DFT (LDA) gives polar orthorhombic ZrO$_{2}$ (space group 29) with a cation-site Ce fraction of 6.25% ((111) film, -2% biaxial strain, Zr$_{30}$Ce$_{2}$O$_{64}$ SQS cell, homogeneous polarization switching via Pbcm with O crossing the cation planes) (remark: not checked against measurements) a ΔE$_{sw}$ (switching barrier) of 115.7 meV per formula unit, an E$_{reversed}$ − E$_{initial}$ (dopants fixed in place) of 5.4 meV per formula unit and a c-axis spontaneous polarization, half the polarization change on switching of 66.6 μC/cm².

DFT (LDA) gives polar orthorhombic (Pca21) Hf0.5Zr0.5O2 with Gd on 6.25% of the cation sites, Ti on 3.12% of the cation sites and compensating vacancies on 1.56% of the O sites (stress-free, one quasi-random Zr15Hf14Gd2TiO63 cell, lowest unconstrained path found for polarization reversal in 32 formula units) (remark: not checked against measurements) a ΔE$_{sw}$ (switching barrier) of 18.6 meV per formula unit.

DFT-r2SCAN gives polar orthorhombic ZrO$_{2}$ (space group 29) with a cation-site C fraction of 6.25% (stress-free, single Zr$_{30}$C$_{2}$O$_{64}$ special quasirandom structure, collective polarization reversal through the Pbcm intermediate with oxygen crossing the cation planes) (remark: not checked against measurements) a ΔE$_{sw}$ (switching barrier) of 199.9 meV per formula unit, an E$_{reversed}$ − E$_{initial}$ (dopants fixed in place) of 0.1 meV per formula unit and a c-axis spontaneous polarization, half the polarization change on switching of 71.9 μC/cm².

DFT-PBEsol predicts that Pca2₁ Hf$_{0.5}$Zr$_{0.5}$O$_{2}$ with 6.25% La on cation sites, compensated by vacancies on 1.56% of O sites ((111) film, +2% biaxial strain, Hf$_{15}$Zr$_{15}$La$_{2}$O$_{63}$ SQS cell, homogeneous polarization switching via Pbcm with O crossing the cation planes) (remark: not checked against measurements) has a ΔE$_{sw}$ (switching barrier) of 145.7 meV per formula unit, an E$_{reversed}$ − E$_{initial}$ (dopants fixed in place) of -1.1 meV per formula unit and a c-axis spontaneous polarization, half the polarization change on switching of 69.3 μC/cm².

r²SCAN+rVV10 gives polar orthorhombic (space group No. 29, Pca2_1) HfO$_{2}$ containing V on 12.5% of cation sites and compensating cation-site vacancies on 3.12% of cation sites (zero stress, one Hf$_{27}$V$_{4}$O$_{64}$ SQS supercell, best unconstrained minimum-energy path found for switching 32 f.u.) (remark: not checked against measurements) a ΔE$_{sw}$ (switching barrier) of 36.9 meV per formula unit.

DFT-PBEsol gives Pca2₁ HfO$_{2}$ with 12.5% La on cation sites, compensated by vacancies on 3.12% of O sites (zero stress, one Hf$_{28}$La$_{4}$O$_{62}$ SQS supercell, best unconstrained minimum-energy path found for switching 32 f.u.) (remark: not checked against measurements) a ΔE$_{sw}$ (switching barrier) of 84.5 meV per formula unit.

DFT-r2SCAN gives Al$_{0.67}$Sc$_{0.33}$N (wurtzite), Ca content 4.17% and Si content 4.17% of cation sites (zero stress, one Al$_{28}$Sc$_{16}$Si$_{2}$Ca$_{2}$N$_{48}$ SQS supercell, best unconstrained minimum-energy path found for switching 48 f.u.) (remark: not checked against measurements) a ΔE$_{sw}$ (switching barrier) of 54.7 meV per formula unit.

HSE06 on r²SCAN+rVV10 geometries gives Hf$_{0.5}$Zr$_{0.5}$O$_{2}$ in the polar orthorhombic Pca2_1 phase (all stresses relaxed to zero, one SQS model Hf$_{16}$Zr$_{16}$O$_{64}$, homogeneous (not domain-wall) switching with polar and spacer layers swapped) (remark: not checked against measurements; may be too low, as this method's own top may lie elsewhere; another path to the same state is lower) a ΔE$_{sw}$ (switching barrier) of 50.0 meV per formula unit.

HSE06 on r²SCAN+rVV10 geometries predicts that Pca2₁ HfO$_{2}$ with 3.12% Sr on cation sites, compensated by vacancies on 1.56% of O sites ((111) film, 0% biaxial strain, Hf$_{31}$SrO$_{63}$ SQS cell, homogeneous polarization switching via Pbcm with O crossing the cation planes) (remark: not checked against measurements) has a ΔE$_{sw}$ (switching barrier) of 187.5 meV per formula unit.

DFT-PBEsol gives GaN (wurtzite), Ca content 4.17% and Ta content 2.08% of cation sites (zero stress, one Ga$_{45}$Ca$_{2}$TaN$_{48}$ SQS supercell, best unconstrained minimum-energy path found for switching 48 f.u.) (remark: not checked against measurements) a ΔE$_{sw}$ (switching barrier) of 105.2 meV per formula unit.

DFT (LDA) gives wurtzite Al0.67Sc0.33N with Ga on 16.7% of the cation sites ((0001) film at +2% biaxial strain, one quasi-random Al24Sc16Ga8N48 cell, uniform polarization reversal through the layered hexagonal structure) (remark: not checked against measurements) a ΔE$_{sw}$ (switching barrier) of 114.8 meV per formula unit and an E$_{reversed}$ − E$_{initial}$ (dopants fixed in place) of 2.9 meV per formula unit.

DFT-PBEsol gives Pca2₁ ZrO$_{2}$ with 3.12% Mg on cation sites, compensated by vacancies on 1.56% of O sites ((001) film, 0% biaxial strain, Zr$_{31}$MgO$_{63}$ SQS cell, homogeneous polarization switching via the tetragonal phase) (remark: not checked against measurements) a ΔE$_{sw}$ (switching barrier) of 32.1 meV per formula unit, an E$_{reversed}$ − E$_{initial}$ (dopants fixed in place) of 7.1 meV per formula unit and a c-axis spontaneous polarization, half the polarization change on switching of 50.1 μC/cm².

DFT-PBEsol gives Al,Sc-codoped polar orthorhombic (Pca2_1) HfO$_{2}$ with Al on 6.25% and Sc on 6.25% of the cation sites and compensating vacancies on 3.12% of the O sites (zero stress, one Hf$_{28}$Al$_{2}$Sc$_{2}$O$_{62}$ SQS supercell, best unconstrained minimum-energy path found for switching 32 f.u.) (remark: not checked against measurements) a ΔE$_{sw}$ (switching barrier) of 13.6 meV per formula unit.

DFT-PBEsol predicts that cation-codoped polar orthorhombic HfO$_{2}$ containing Y (12.5% of cation sites) and Nb (12.5% of cation sites) (zero stress, one Hf$_{24}$Y$_{4}$Nb$_{4}$O$_{64}$ SQS supercell, best unconstrained minimum-energy path found for switching 32 f.u.) (remark: not checked against measurements) has a ΔE$_{sw}$ (switching barrier) of 35.0 meV per formula unit.

DFT-r2SCAN gives wurtzite GaN with 16.7% Sc on the cation sublattice, the Sc atoms filling neighboring basal planes in turn (free of stress, Ga$_{40}$Sc$_{8}$N$_{48}$ per cell, easiest unconstrained route found for 180° polarization switching in 48 formula units) (remark: not checked against measurements) a ΔE$_{sw}$ (switching barrier) of 92.6 meV per formula unit.

DFT-r2SCAN predicts that Pca2₁ HfO$_{2}$ with 6.25% Mg on cation sites, compensated by vacancies on 3.12% of O sites (all stresses relaxed to zero, one SQS model Hf$_{30}$Mg$_{2}$O$_{62}$, homogeneous (not domain-wall) switching with polar and spacer layers swapped) (remark: not checked against measurements; another path to the same state is lower) has a ΔE$_{sw}$ (switching barrier) of 89.7 meV per formula unit.

DFT-r2SCAN gives Y,Ga-codoped polar orthorhombic (Pca2_1) ZrO$_{2}$ with Y on 3.12% and Ga on 3.12% of the cation sites and compensating vacancies on 1.56% of the O sites (stress-free, single Zr$_{30}$YGaO$_{63}$ special quasirandom structure, collective polarization reversal through the Pbcm intermediate with oxygen crossing the cation planes) (remark: not checked against measurements) a ΔE$_{sw}$ (switching barrier) of 131.2 meV per formula unit, an E$_{reversed}$ − E$_{initial}$ (dopants fixed in place) of 3.0 meV per formula unit and a c-axis spontaneous polarization, half the polarization change on switching of 69.2 μC/cm².

HSE06 on r²SCAN+rVV10 geometries predicts that AlN (wurtzite), Zn content 25% and W content 8.33% of cation sites (zero stress, single Al$_{32}$Zn$_{12}$W$_{4}$N$_{48}$ SQS, homogeneous polarization switching via the nonpolar h-BN-like phase) (remark: not checked against measurements; a structure wasn't relaxed in its final electronic state; an electronic state is unsure; a structure has almost no gap, so the k-mesh may be too coarse) has a ΔE$_{sw}$ (switching barrier) of 216.9 meV per formula unit.

DFT (LDA) gives AlN (wurtzite), Ca content 8.33% and Si content 8.33% of cation sites ((0001) film, +2% biaxial strain, Al$_{40}$Ca$_{4}$Si$_{4}$N$_{48}$ SQS cell, homogeneous polarization switching via the h-BN-like structure) (remark: not checked against measurements) a ΔE$_{sw}$ (switching barrier) of 277.1 meV per formula unit, an E$_{reversed}$ − E$_{initial}$ (dopants fixed in place) of 2.7 meV per formula unit and a c-axis spontaneous polarization, half the polarization change on switching of 123.7 μC/cm².

DFT-r2SCAN gives Pca2₁ HfO$_{2}$ with 3.12% Ca on cation sites, compensated by vacancies on 1.56% of O sites (ε = -1% (biaxial), (111) film, Hf$_{31}$CaO$_{63}$ SQS supercell, uniform P reversal, spacer and polar layers trading places) (remark: not checked against measurements) a ΔE$_{sw}$ (switching barrier) of 71.4 meV per formula unit, an E$_{reversed}$ − E$_{initial}$ (dopants fixed in place) of 21.7 meV per formula unit and a c-axis spontaneous polarization, half the polarization change on switching of 50.0 μC/cm².

DFT-PBEsol gives polar orthorhombic (Pca21) HfO2 with Ce on 6.25% of the cation sites ((111) film at -2% biaxial strain, one quasi-random Hf30Ce2O64 cell, uniform polarization reversal with the polar and spacer layers swapping roles) (remark: not checked against measurements) a ΔE$_{sw}$ (switching barrier) of 47.8 meV per formula unit, an E$_{reversed}$ − E$_{initial}$ (dopants fixed in place) of 0.0 meV per formula unit and a c-axis spontaneous polarization, half the polarization change on switching of 54.5 μC/cm².

HSE06 on r²SCAN+rVV10 geometries predicts that wurtzite-structure Al$_{0.67}$Sc$_{0.33}$N with 16.7% of its cation sites occupied by B ((0001) film, +1% biaxial strain, Al$_{24}$Sc$_{16}$B$_{8}$N$_{48}$ SQS cell, homogeneous polarization switching via the h-BN-like structure) (remark: not checked against measurements) has a ΔE$_{sw}$ (switching barrier) of 227.2 meV per formula unit.

DFT (LDA) gives polar orthorhombic (Pca21) HfO2 with Gd on 6.25% of the cation sites, Ti on 3.12% of the cation sites and compensating vacancies on 1.56% of the O sites (stress-free, one quasi-random Hf29Gd2TiO63 cell, uniform polarization reversal through the tetragonal structure) (remark: not checked against measurements; the tetragonal structure is distorted) a ΔE$_{sw}$ (switching barrier) of 44.7 meV per formula unit, an E$_{reversed}$ − E$_{initial}$ (dopants fixed in place) of 1.9 meV per formula unit and a c-axis spontaneous polarization, half the polarization change on switching of 51.2 μC/cm².

DFT-r2SCAN gives wurtzite AlN doped with 8.33% La on the cation sites, with the dopants aligned in continuous columns along the c axis (Al$_{44}$La$_{4}$N$_{48}$ cell relaxed to zero stress, spatially uniform P reversal passing through the layered hexagonal configuration) (remark: not checked against measurements) a ΔE$_{sw}$ (switching barrier) of 313.4 meV per formula unit, an E$_{reversed}$ − E$_{initial}$ (dopants fixed in place) of 0.0 meV per formula unit and a c-axis spontaneous polarization, half the polarization change on switching of 129.6 μC/cm².

DFT-r2SCAN gives Pca2₁ ZrO$_{2}$ with 6.25% B on cation sites, compensated by vacancies on 1.56% of O sites (0 GPa, one Zr$_{30}$B$_{2}$O$_{63}$ quasirandom supercell, spatially uniform +P to −P switching, tetragonal pathway) (remark: not checked against measurements; the saddle didn't fully converge; the tetragonal structure is distorted) a ΔE$_{sw}$ (switching barrier) of 66.4 meV per formula unit.

DFT-r2SCAN gives Pca2₁ ZrO$_{2}$ with 3.12% Sr on cation sites, compensated by vacancies on 1.56% of O sites ((001) film, -2% biaxial strain, Zr$_{31}$SrO$_{63}$ SQS cell, homogeneous polarization switching via the tetragonal phase) (remark: not checked against measurements) a ΔE$_{sw}$ (switching barrier) of 40.3 meV per formula unit, an E$_{reversed}$ − E$_{initial}$ (dopants fixed in place) of 30.7 meV per formula unit and a c-axis spontaneous polarization, half the polarization change on switching of 51.7 μC/cm².

r²SCAN+rVV10 predicts that wurtzite AlN with In on 16.7% of the cation sites ((0001) film at +2% biaxial strain, one quasi-random Al40In8N48 cell, uniform polarization reversal through the layered hexagonal structure) (remark: not checked against measurements) has a ΔE$_{sw}$ (switching barrier) of 367.4 meV per formula unit, an E$_{reversed}$ − E$_{initial}$ (dopants fixed in place) of 0.2 meV per formula unit and a c-axis spontaneous polarization, half the polarization change on switching of 121.4 μC/cm².

HSE06 on r²SCAN+rVV10 geometries predicts that wurtzite-structure Ga$_{0.75}$Sc$_{0.25}$N with 16.7% of its cation sites occupied by Lu (zero stress, one Ga$_{28}$Sc$_{12}$Lu$_{8}$N$_{48}$ SQS supercell, best unconstrained minimum-energy path found for switching 48 f.u.) (remark: not checked against measurements) has a ΔE$_{sw}$ (switching barrier) of 63.3 meV per formula unit.

DFT-r2SCAN predicts that Pca2₁ Hf$_{0.5}$Zr$_{0.5}$O$_{2}$ with 6.25% Gd on cation sites, compensated by vacancies on 1.56% of O sites (ε = -2% (biaxial), (111) film, Hf$_{15}$Zr$_{15}$Gd$_{2}$O$_{63}$ SQS supercell, uniform P reversal, spacer and polar layers trading places) (remark: not checked against measurements) has a ΔE$_{sw}$ (switching barrier) of 43.8 meV per formula unit, an E$_{reversed}$ − E$_{initial}$ (dopants fixed in place) of 20.8 meV per formula unit and a c-axis spontaneous polarization, half the polarization change on switching of 50.6 μC/cm².

DFT-r2SCAN predicts that polar orthorhombic (Pca21) Hf0.5Zr0.5O2 with Sc on 6.25% of the cation sites, compensating vacancies on 1.56% of the O sites and uncompensated vacancies on 3.12% of the O sites (stress-free, one quasi-random Hf15Zr15Sc2O61 cell, uniform polarization reversal through the tetragonal structure) (remark: not checked against measurements) has a ΔE$_{sw}$ (switching barrier) of 48.0 meV per formula unit, an E$_{reversed}$ − E$_{initial}$ (dopants fixed in place) of 12.1 meV per formula unit and a c-axis spontaneous polarization, half the polarization change on switching of 47.8 μC/cm².

DFT-PBEsol predicts that polar orthorhombic ZrO$_{2}$ (space group 29) with a cation-site Ti fraction of 6.25% ((001) film, -3% biaxial strain, Zr$_{30}$Ti$_{2}$O$_{64}$ SQS cell, homogeneous polarization switching via the tetragonal phase) (remark: not checked against measurements) has a ΔE$_{sw}$ (switching barrier) of 50.1 meV per formula unit, an E$_{reversed}$ − E$_{initial}$ (dopants fixed in place) of 2.5 meV per formula unit and a c-axis spontaneous polarization, half the polarization change on switching of 65.8 μC/cm².

DFT-PBEsol gives polar orthorhombic (Pca21) Hf0.5Zr0.5O2 with Mo on 12.5% of the cation sites and compensating vacancies on 6.25% of the cation sites (stress-free, one quasi-random Zr14Hf12Mo4O64 cell, uniform polarization reversal through the tetragonal structure) (remark: not checked against measurements; the tetragonal structure is distorted) a ΔE$_{sw}$ (switching barrier) of 59.5 meV per formula unit, an E$_{reversed}$ − E$_{initial}$ (dopants fixed in place) of 19.8 meV per formula unit and a c-axis spontaneous polarization, half the polarization change on switching of 36.3 μC/cm².